DFT results

Formula; Symmetry; System; Theory; Result; expt.
hexagonal BBeSc; P63/mmc; (10-13) face; r²SCAN; surface formation energy 2.09 J m-2; -
TlSbTe2; C2/m; -; r2SCAN+rVV10; calculated E_g (direct) 0.55 eV; -
LaPtSb; F-43m; -; r2SCAN+rVV10; formation enthalpy -1.27 eV/atom; -
Pb2OBrCl; Cmme; -; r2SCAN+rVV10; total magnetic moment per atom 0.00 μB per atom; -
hexagonal Co3MoSiTa; P63mc; -; r²SCAN; "largest atom-resolved magnetic moment 0.26 μ_B; J_s 0.16 T; magnitude of the spin polarization at the Fermi level 6 %; energy by which FM order is favored over the best competing order 1.3 meV per magnetic atom"; -
tetragonal O6PaScSr2; I4/m; -; PBE; calculated electronic band gap 3.47 eV; -
rhombohedral AlLa2Pt3; R-3m; -; PBE; total magnetic moment per atom 0.00 μB per atom; -
rhombohedral BeO3Pb; R-3c; -; r²SCAN; compression modulus 162 GPa; -
monoclinic Co2O5P; C2/c; -; r2SCAN+U; "density ρ 4.39 g/cm3; energy above the convex hull of competing phases 20 meV per atom"; -
orthorhombic B3LuO6; Ibam; -; PBE; formation enthalpy -2.70 eV/atom; -
beta-palladium monohydride; -; -; the RPA on formation and cohesion (on PBE's orbitals); "RPA energy of formation ΔE_f 0.00 eV/atom; RPA cohesive energy 2.95 eV/atom"; cohesive energy 3.29 eV per atom
triclinic F2InO4Re; P-1; -; HSE06; calculated E_g (direct) 5.14 eV; -